Computed values

Q: What does r2SCAN+rVV10 give for the reaction NiCp2 → Ni(C5H5)* + C5H5* (NiCp2 = bis(cyclopentadienyl)nickel) at a full inhibitor layer of aniline (bound by aniline → C6H6N* + ½ H2; 1.9 per nm²), less one molecule per cell, on clean (0001) surface of ruthenium (1.57 nm² of surface per supercell) (remark: not checked against measurements; a higher saddle may lie on the way; from a constrained structure, not a true saddle)?
A: The ETS relative to the separated reactants is -3.14 eV, the activation barrier from the adsorbed state is 0.15 eV and the change in transition-state energy due to the inhibitor (inhibited − uninhibited, most favorable site on each) is 0.39 eV.

Task: estimate the r2SCAN+rVV10 result for (cyclopentadienyl)tris(dimethylamido)zirconium adsorbed on a full inhibitor layer of (dimethylamino)trimethylsilane (bound by SiMe3(NMe2) + H* → SiC3H9* + C2H7N; 2.5 per nm²), less one molecule per cell, on amorphous HfO2 with 6.7 OH per nm² (1.19 nm² cell) (remark: one patch of a glass that a learned potential made).
Answer: closest approach of the molecule's H to any surface Hf atom 3.09 Å, z-position of the precursor Zr relative to the top heavy atom of the undisturbed layer 0.1 Å and net Bader charge of the adsorbed molecule 0.01 e

Task: estimate the rev-vdW-DF2//r2SCAN+rVV10 result for the reaction C6H5S* + H2 → PhSH + H* at a full inhibitor layer of benzenethiol (bound by PhSH → C6H5S* + ½ H2; 2.0 per nm²) on clean (110) surface of tungsten (1.48 nm² of surface per supercell) (remark: r2SCAN+rVV10 missed its lab check on layers' densities and losses; a lower path may exist; the products lie above the transition state).
Answer: activation barrier from the adsorbed state 1.02 eV, ETS relative to the separated reactants 0.96 eV and largest step barrier relative to a minimum on the path 2.02 eV

Q: What does optB88-vdW//r2SCAN+rVV10 give for a full inhibitor layer of tris(dimethylamino)(methyl)silane (bound by SiMe(NMe2)3 → SiC7H20N3* + ½ H2) on bare TiN(100) slab (1.78 nm² slab cell, inhibitor loading 1.1 molecules/nm²) (remark: r2SCAN+rVV10 missed its lab check on layers' densities and losses; its electronic state is in doubt; this layer may not form)?
A: The average ΔE of reaction per molecule is -0.92 eV.